Computed values

Formula & Space group & System & Theory & Calculated electronic band gap [eV] \\
\hline
Cs2SrSn2Se2S2 & C2/m & - & HSE & 1.57 \\
Sc$_{3}$HfAl$_{2}$C$_{2}$ & P3m1 & on the lattice of Sc3HfSn2C2 & LAK & 0.00 \\
CdHgSTe & Pmm2 & +0.8% biaxial strain in the (001) plane & PBEsol0 & 1.09 \\
Sc$_{2}$Ru$_{3}$Al & Cmmm & - & HSE12s & 0.00 \\
Ir$_{4}$As$_{4}$Te$_{3}$Se & R3 & - & GW (G0W0@HSE06) & 1.46 \\
Ca$_{2}$AgO$_{6}$I & R3 & +4.5% uniaxial strain along [1-100] & HSE & 2.68 \\
MgLaPt$_{2}$Al$_{2}$ & P$\bar{3}$m1 & - & HSE12s+SOC & 0.00 \\
AlGe & Cmc2$_{1}$ & - & HSE & 0.00 \\
MgCdZn$_{2}$O$_{4}$ & Amm2 & - & r²SCAN & 1.17 \\
LuZnPO & R$\bar{3}$m & - & GGA-PBEsol & 0.91 \\
Cs$_{2}$Rb$_{3}$LiF$_{6}$ & C2 & - & GGA-PBEsol & 4.91 \\
Ag$_{4}$Zn$_{2}$Si$_{2}$Se$_{3}$S$_{5}$ & P1 & +3% uniaxial strain along [100] & r²SCAN & 1.78 \\